At the HSE06+SOC level, holes in MgZn2Te3 (Cc) shows a Seebeck coefficient at 900 K (doping 1e+18 per cm³) of 632 μV/K, a Seebeck coefficient at 900 K (doping 1e+19 per cm³) of 434 μV/K, a Seebeck coefficient at 900 K (doping 1e+20 per cm³) of 242 μV/K and a Seebeck coefficient at 900 K (doping 1e+21 per cm³) of 87 μV/K.

According to HSE06+SOC, mobile holes (h⁺) in ZnAu2F8 (No. 14) (remark: The holes are so heavy that they may hop rather than move in bands, which the calculation assumes) has a Seebeck coefficient at 900 K (doping 1e+18 per cm³) of 864 μV/K, a Seebeck coefficient at 900 K (doping 1e+19 per cm³) of 666 μV/K, a Seebeck coefficient at 900 K (doping 1e+20 per cm³) of 467 μV/K and a Seebeck coefficient at 900 K (doping 1e+21 per cm³) of 267 μV/K.

According to HSE06+SOC, mobile holes (h⁺) in α-Zn2V2O7 has a Seebeck coefficient at 900 K (doping 1e+18 per cm³) of 753 μV/K, a Seebeck coefficient at 900 K (doping 1e+19 per cm³) of 555 μV/K, a Seebeck coefficient at 900 K (doping 1e+20 per cm³) of 356 μV/K and a Seebeck coefficient at 900 K (doping 1e+21 per cm³) of 160 μV/K.

According to r2SCAN+SOC, CB electrons in ordered Cd0.5Zn0.5Se (No. 160) has a Seebeck coefficient at 900 K (doping 1e+18 per cm³) of -365 μV/K, a Seebeck coefficient at 900 K (doping 1e+19 per cm³) of -182 μV/K and a Seebeck coefficient at 900 K (doping 1e+20 per cm³) of -64 μV/K.

According to r2SCAN+SOC, holes in Ca2TiSnSi2O10 (P-1) has a Seebeck coefficient at 900 K (doping 1e+18 per cm³) of 832 μV/K, a Seebeck coefficient at 900 K (doping 1e+19 per cm³) of 633 μV/K, a Seebeck coefficient at 900 K (doping 1e+20 per cm³) of 435 μV/K and a Seebeck coefficient at 900 K (doping 1e+21 per cm³) of 236 μV/K.

According to r2SCAN+SOC, holes in AgHg2InS4 (Cm) (remark: The undoped crystal's own electrons and holes change the coefficient by 10 μV/K or more up to 10¹⁹ per cm³ at 300 K, up to 10²⁰ at 600 K and up to 10²⁰ at 900 K, and the second set's often at heavier doping and lower temperature too. Those values, of which some even have their sign reversed, hang on the gap, and on giving electrons and holes the same relaxation time. r2SCAN usually makes a gap too narrow. HSE06 gives these bands a gap of 0.68 eV) has a Seebeck coefficient at 900 K (doping 1e+18 per cm³) of -73 μV/K, a Seebeck coefficient at 900 K (doping 1e+19 per cm³) of -42 μV/K, a Seebeck coefficient at 900 K (doping 1e+20 per cm³) of 182 μV/K and a Seebeck coefficient at 900 K (doping 1e+21 per cm³) of 117 μV/K.

According to HSE06+SOC, mobile holes (h⁺) in ordered Mg0.25Zn0.75Te (No. 121) has a Seebeck coefficient at 900 K (doping 1e+18 per cm³) of 627 μV/K, a Seebeck coefficient at 900 K (doping 1e+19 per cm³) of 430 μV/K, a Seebeck coefficient at 900 K (doping 1e+20 per cm³) of 239 μV/K and a Seebeck coefficient at 900 K (doping 1e+21 per cm³) of 92 μV/K.

At the r2SCAN+SOC level, CB electrons in cinnabar-type HgSe (remark: The undoped crystal's own electrons and holes change the coefficient by 10 μV/K or more up to 10¹⁸ per cm³ at 900 K, and the second set's often at heavier doping and lower temperature too. Those values hang on the gap, and on giving electrons and holes the same relaxation time. r2SCAN usually makes a gap too narrow. HSE06 gives these bands a gap of 1.40 eV) shows a Seebeck coefficient at 900 K (doping 1e+18 per cm³) of -524 μV/K, a Seebeck coefficient at 900 K (doping 1e+19 per cm³) of -351 μV/K and a Seebeck coefficient at 900 K (doping 1e+20 per cm³) of -167 μV/K.

At the r2SCAN+SOC level, CB electrons in CdZn4Te4Se (No. 44) shows a Seebeck coefficient at 900 K (doping 1e+18 per cm³) of -368 μV/K, a Seebeck coefficient at 900 K (doping 1e+19 per cm³) of -186 μV/K and a Seebeck coefficient at 900 K (doping 1e+20 per cm³) of -89 μV/K.

According to HSE06+SOC, electrons in SrO (Pm-3m) has a Seebeck coefficient at 900 K (doping 1e+18 per cm³) of -647 μV/K, a Seebeck coefficient at 900 K (doping 1e+19 per cm³) of -449 μV/K, a Seebeck coefficient at 900 K (doping 1e+20 per cm³) of -255 μV/K and a Seebeck coefficient at 900 K (doping 1e+21 per cm³) of -94 μV/K.

At the HSE06+SOC level, mobile holes (h⁺) in Al2Si2O7 (No. 15) shows a Seebeck coefficient at 900 K (doping 1e+18 per cm³) of 825 μV/K, a Seebeck coefficient at 900 K (doping 1e+19 per cm³) of 627 μV/K, a Seebeck coefficient at 900 K (doping 1e+20 per cm³) of 429 μV/K and a Seebeck coefficient at 900 K (doping 1e+21 per cm³) of 233 μV/K.

According to r2SCAN+SOC, CB electrons in RbLaW2O8 (No. 12) (remark: The electrons are so heavy that they may hop rather than move in bands, which the calculation assumes) has a Seebeck coefficient at 900 K (doping 1e+18 per cm³) of -798 μV/K, a Seebeck coefficient at 900 K (doping 1e+19 per cm³) of -600 μV/K, a Seebeck coefficient at 900 K (doping 1e+20 per cm³) of -401 μV/K and a Seebeck coefficient at 900 K (doping 1e+21 per cm³) of -203 μV/K.

According to HSE06+SOC, holes in cotunnite-type PbBr2 (Pnma) has a Seebeck coefficient at 900 K (doping 1e+18 per cm³) of 849 μV/K, a Seebeck coefficient at 900 K (doping 1e+19 per cm³) of 650 μV/K, a Seebeck coefficient at 900 K (doping 1e+20 per cm³) of 452 μV/K and a Seebeck coefficient at 900 K (doping 1e+21 per cm³) of 253 μV/K.

According to HSE06+SOC, mobile holes (h⁺) in UO2(OH)2 (No. 64) has a Seebeck coefficient at 900 K (doping 1e+18 per cm³) of 749 μV/K, a Seebeck coefficient at 900 K (doping 1e+19 per cm³) of 551 μV/K, a Seebeck coefficient at 900 K (doping 1e+20 per cm³) of 356 μV/K and a Seebeck coefficient at 900 K (doping 1e+21 per cm³) of 181 μV/K.

At the HSE06+SOC level, mobile holes (h⁺) in Heusler Ru2TiSn shows a Seebeck coefficient at 900 K (doping 1e+18 per cm³) of 274 μV/K, a Seebeck coefficient at 900 K (doping 1e+19 per cm³) of 312 μV/K and a Seebeck coefficient at 900 K (doping 1e+20 per cm³) of 168 μV/K.

According to HSE06+SOC, CB electrons in La2HfN2S2 (No. 139) has a Seebeck coefficient at 900 K (doping 1e+18 per cm³) of -610 μV/K, a Seebeck coefficient at 900 K (doping 1e+19 per cm³) of -413 μV/K, a Seebeck coefficient at 900 K (doping 1e+20 per cm³) of -223 μV/K and a Seebeck coefficient at 900 K (doping 1e+21 per cm³) of -87 μV/K.

According to HSE06+SOC, electrons in SrIn2P2 (R-3m) has a Seebeck coefficient at 900 K (doping 1e+18 per cm³) of -502 μV/K, a Seebeck coefficient at 900 K (doping 1e+19 per cm³) of -334 μV/K, a Seebeck coefficient at 900 K (doping 1e+20 per cm³) of -243 μV/K and a Seebeck coefficient at 900 K (doping 1e+21 per cm³) of -131 μV/K.

According to r2SCAN+SOC, mobile holes (h⁺) in ordered Hf0.5Zr0.5O2 (No. 115) has a Seebeck coefficient at 900 K (doping 1e+18 per cm³) of 910 μV/K, a Seebeck coefficient at 900 K (doping 1e+19 per cm³) of 712 μV/K, a Seebeck coefficient at 900 K (doping 1e+20 per cm³) of 514 μV/K and a Seebeck coefficient at 900 K (doping 1e+21 per cm³) of 317 μV/K.

At the HSE06+SOC level, electrons in AgInTe2 (P-4m2) shows a Seebeck coefficient at 900 K (doping 1e+18 per cm³) of -270 μV/K, a Seebeck coefficient at 900 K (doping 1e+19 per cm³) of -203 μV/K and a Seebeck coefficient at 900 K (doping 1e+20 per cm³) of -127 μV/K.

At the HSE06+SOC level, CB electrons in Ba2BiInO6 (No. 225) shows a Seebeck coefficient at 900 K (doping 1e+18 per cm³) of -371 μV/K, a Seebeck coefficient at 900 K (doping 1e+19 per cm³) of -207 μV/K and a Seebeck coefficient at 900 K (doping 1e+20 per cm³) of -71 μV/K.

According to HSE06+SOC, CB electrons in CuInTeS (No. 160) has a Seebeck coefficient at 900 K (doping 1e+18 per cm³) of -31 μV/K, a Seebeck coefficient at 900 K (doping 1e+19 per cm³) of -32 μV/K, a Seebeck coefficient at 900 K (doping 1e+20 per cm³) of -36 μV/K and a Seebeck coefficient at 900 K (doping 1e+21 per cm³) of -52 μV/K.

According to r2SCAN+SOC, mobile holes (h⁺) in CuScZrSe4 (No. 74) (remark: The undoped crystal's own electrons and holes change the coefficient by 10 μV/K or more up to 10¹⁹ per cm³ at 300 K, up to 10²⁰ at 600 K and up to 10²⁰ at 900 K, and the second set's often at heavier doping and lower temperature too. Those values, of which some even have their sign reversed, hang on the overlap, and on giving electrons and holes the same relaxation time. r2SCAN can close a real gap. HSE06 gives these bands a gap of 0.31 eV) has a Seebeck coefficient at 900 K (doping 1e+18 per cm³) of 3 μV/K, a Seebeck coefficient at 900 K (doping 1e+19 per cm³) of 15 μV/K, a Seebeck coefficient at 900 K (doping 1e+20 per cm³) of 107 μV/K and a Seebeck coefficient at 900 K (doping 1e+21 per cm³) of 107 μV/K.

According to HSE06+SOC, holes in BaHI (P4/nmm) has a Seebeck coefficient at 900 K (doping 1e+18 per cm³) of 625 μV/K, a Seebeck coefficient at 900 K (doping 1e+19 per cm³) of 428 μV/K, a Seebeck coefficient at 900 K (doping 1e+20 per cm³) of 244 μV/K and a Seebeck coefficient at 900 K (doping 1e+21 per cm³) of 117 μV/K.

At the r2SCAN+SOC level, CB electrons in Cu3Au-type Pd3Sn (remark: The undoped crystal's own electrons and holes change the coefficient by 10 μV/K or more up to 10²¹ per cm³ at 300 K, up to 10²¹ at 600 K and up to 10²¹ at 900 K, and the second set's often at heavier doping and lower temperature too. Those values, of which some even have their sign reversed, hang on the overlap, and on giving electrons and holes the same relaxation time) shows a Seebeck coefficient at 900 K (doping 1e+18 per cm³) of 61 μV/K, a Seebeck coefficient at 900 K (doping 1e+19 per cm³) of 61 μV/K, a Seebeck coefficient at 900 K (doping 1e+20 per cm³) of 58 μV/K and a Seebeck coefficient at 900 K (doping 1e+21 per cm³) of -1 μV/K.

According to r2SCAN+SOC, CB electrons in C14H24Ag2F4O4S4 (No. 2) (remark: The electrons are so heavy that they may hop rather than move in bands, which the calculation assumes) has a Seebeck coefficient at 900 K (doping 1e+18 per cm³) of -726 μV/K, a Seebeck coefficient at 900 K (doping 1e+19 per cm³) of -527 μV/K, a Seebeck coefficient at 900 K (doping 1e+20 per cm³) of -327 μV/K and a Seebeck coefficient at 900 K (doping 1e+21 per cm³) of -116 μV/K.

At the HSE06+SOC level, CB electrons in CaZn2F6 (No. 162) shows a Seebeck coefficient at 900 K (doping 1e+18 per cm³) of -557 μV/K, a Seebeck coefficient at 900 K (doping 1e+19 per cm³) of -360 μV/K and a Seebeck coefficient at 900 K (doping 1e+20 per cm³) of -174 μV/K.

At the HSE06+SOC level, mobile holes (h⁺) in La2AgCuO2S2 (No. 115) shows a Seebeck coefficient at 900 K (doping 1e+18 per cm³) of 719 μV/K, a Seebeck coefficient at 900 K (doping 1e+19 per cm³) of 521 μV/K, a Seebeck coefficient at 900 K (doping 1e+20 per cm³) of 324 μV/K and a Seebeck coefficient at 900 K (doping 1e+21 per cm³) of 143 μV/K.

At the HSE06+SOC level, CB electrons in marcasite-type OsTe2 shows a Seebeck coefficient at 900 K (doping 1e+18 per cm³) of -592 μV/K, a Seebeck coefficient at 900 K (doping 1e+19 per cm³) of -411 μV/K, a Seebeck coefficient at 900 K (doping 1e+20 per cm³) of -226 μV/K and a Seebeck coefficient at 900 K (doping 1e+21 per cm³) of -117 μV/K.

At the r2SCAN+SOC level, CB electrons in SrCaZnN2 (No. 107) (remark: The undoped crystal's own electrons and holes change the coefficient by 10 μV/K or more up to 10¹⁸ per cm³ at 900 K, and the second set's often at heavier doping and lower temperature too. Those values hang on the gap, and on giving electrons and holes the same relaxation time. r2SCAN usually makes a gap too narrow. HSE06 gives these bands a gap of 1.68 eV) shows a Seebeck coefficient at 900 K (doping 1e+18 per cm³) of -622 μV/K, a Seebeck coefficient at 900 K (doping 1e+19 per cm³) of -601 μV/K, a Seebeck coefficient at 900 K (doping 1e+20 per cm³) of -406 μV/K and a Seebeck coefficient at 900 K (doping 1e+21 per cm³) of -215 μV/K.

At the r2SCAN+SOC level, CB electrons in BaSc2(SeO3)4 (No. 2) shows a Seebeck coefficient at 900 K (doping 1e+18 per cm³) of -799 μV/K, a Seebeck coefficient at 900 K (doping 1e+19 per cm³) of -600 μV/K, a Seebeck coefficient at 900 K (doping 1e+20 per cm³) of -402 μV/K and a Seebeck coefficient at 900 K (doping 1e+21 per cm³) of -205 μV/K.

According to HSE06+SOC, mobile holes (h⁺) in BaBi2O4 (No. 166) has a Seebeck coefficient at 900 K (doping 1e+18 per cm³) of 723 μV/K, a Seebeck coefficient at 900 K (doping 1e+19 per cm³) of 524 μV/K, a Seebeck coefficient at 900 K (doping 1e+20 per cm³) of 327 μV/K and a Seebeck coefficient at 900 K (doping 1e+21 per cm³) of 144 μV/K.

According to HSE06+SOC, CB electrons in LaY3S6 (No. 11) has a Seebeck coefficient at 900 K (doping 1e+18 per cm³) of -587 μV/K, a Seebeck coefficient at 900 K (doping 1e+19 per cm³) of -389 μV/K, a Seebeck coefficient at 900 K (doping 1e+20 per cm³) of -197 μV/K and a Seebeck coefficient at 900 K (doping 1e+21 per cm³) of -52 μV/K.